- KC6 (P63/mmc), (0001) surface: r2SCAN+rVV10 surface energy σ 0.32 J/m²
- ScHfOs2 (Fm-3m), (311) surface: PBEsol surface energy σ 2.70 J/m²
- barium aluminum tantalate(110) surface (Fm-3m): r2SCAN surface energy σ 1.20 J/m²
- ZnAlTaO5(11-2) surface (Cc): r2SCAN surface energy σ 1.23 J/m²
- La5CSb3 (P63/mcm), (10-12) surface: r2SCAN surface energy σ 0.89 J/m²
- defect pyrochlore TlTaO3(311) surface: r2SCAN (remark: may be polar) surface energy σ 1.06 J/m²
- Fe4Co(112) surface (I4/mmm): r2SCAN surface energy σ 2.81 J/m²
- molybdenum trioxide(11-20) surface (R3c): r2SCAN surface energy σ 0.59 J/m²
- Nb6Ni16Ge3As4 (R-3m), (10-17) surface, no spin: r2SCAN surface energy σ 1.93 J/m²
- Zn2Br2ClF(021) surface (Cmc2_1): r2SCAN surface energy σ 0.10 J/m²
- Ni8Ir18Sn(310) surface (Immm), spin polarisation off: r2SCAN surface energy σ 2.45 J/m²
- ScAg3Hg2(001) surface (P4/mmm): r2SCAN surface energy σ 0.89 J/m²
- Ga2Al4O9(0001) surface (P-3c1): r2SCAN surface energy σ 1.30 J/m²
- ordered ScHf0.75Zr0.25Fe4(131) surface (Cmm2): r2SCAN surface energy σ 2.41 J/m²
- Tl2Co2O7(211) surface (Fd-3m): r2SCAN surface energy σ 1.10 J/m²
- La8Rh7(10-10) surface (P-3m1): r2SCAN surface energy σ 0.96 J/m²